Calculated properties

SiO$_2$ on (001)-oriented Si, Si dangling bond (backed by three O) with P in place of the Si (charge 0; 3.1 Å into the amorphous SiO2 from the interface; nearest its centre are P at 0.0 Å, O at 1.6 Å and O at 1.6 Å) in a stack by PBEsol on HSE06 geometries (remark: atoms' shifts narrowly missed their lab check; one small model of the interface) => defect-induced O 1s core-level binding-energy shift without final-state effects, for an individual atom 3.6 Å from the defect centre 0.03 eV, average initial-state O 1s BE shift due to the defect for 4 atoms 3.8 Å from its center -0.01 eV, defect-induced ΔE$_B$(O 1s) (initial state, one atom 3.9 Å from the defect center, lower of 2 distinct values there) -0.01 eV, initial-state O 1s BE shift due to the defect for the atom with the higher of 2 distinct values 3.9 Å from its center 0.07 eV, defect-induced Si 2p core-level binding-energy shift without final-state effects, for an individual atom 3.9 Å from the defect centre 0.00 eV
SiO2 on 4H-SiC(11-20), interstitial C (charge -1; spin moment 1 μB; 4.5 Å into the amorphous SiO2 from the interface; nearest its centre are C at 0.0 Å, O at 1.4 Å and Si at 1.8 Å) in a stack by PBEsol on HSE06 geometries (remark: atoms' shifts narrowly missed their lab check; one small model of the interface) => defect-induced O 1s core-level binding-energy shift without final-state effects, for an individual atom 1.4 Å from the defect centre 0.42 eV, defect-induced ΔE$_B$(Si 2p) (initial state, one atom 1.8 Å from the defect center, lower of 2 distinct values there) -1.33 eV, initial-state Si 2p BE shift due to the defect for the atom with the higher of 2 distinct values 1.8 Å from its center -0.88 eV, defect-induced O 1s core-level binding-energy shift without final-state effects, for an individual atom 2.5 Å from the defect centre -1.17 eV, defect-induced Si 2p core-level binding-energy shift without final-state effects, for an individual atom 2.7 Å from the defect centre -0.20 eV, defect-induced O 1s core-level binding-energy shift without final-state effects, for an individual atom 2.7 Å from the defect centre -0.75 eV
amorphous SiO$_2$ with a monoclinic HfO$_2$(001) overlayer, O vacancy with added 2 H (charge +2; 0.1 Å into the monoclinic HfO2 from the interface; nearest its centre are O at 1.6 Å, H at 1.6 Å and Hf at 1.8 Å) in a stack by PBEsol on HSE06 geometries (remark: atoms' shifts narrowly missed their lab check; one small model of the interface) => defect-induced O 1s core-level binding-energy shift without final-state effects, for an individual atom 1.6 Å from the defect centre 0.96 eV, defect-induced Hf 4f core-level binding-energy shift without final-state effects, for an individual atom 1.8 Å from the defect centre 0.85 eV, defect-induced O 1s core-level binding-energy shift without final-state effects, for an individual atom 1.9 Å from the defect centre 0.82 eV, defect-induced Si 2p core-level binding-energy shift without final-state effects, for an individual atom 2.0 Å from the defect centre 0.75 eV, defect-induced O 1s core-level binding-energy shift without final-state effects, for an individual atom 2.4 Å from the defect centre 0.68 eV, defect-induced Si 2p core-level binding-energy shift without final-state effects, for an individual atom 2.6 Å from the defect centre 0.83 eV
TiN(001)/m-HfO$_2$(010)/TiN(001) stack with 3.7 extra O atoms per nm², La on Ti's site (0.5 Å outside the electrode's outer plane; nearest its centre are La at 0.0 Å, O at 2.2 Å and N at 2.3 Å) in a stack by PBEsol on r2SCAN geometries (remark: atoms' shifts narrowly missed their lab check; one small model of the interface) => defect-induced O 1s core-level binding-energy shift without final-state effects, for an individual atom 3.4 Å from the defect centre 0.08 eV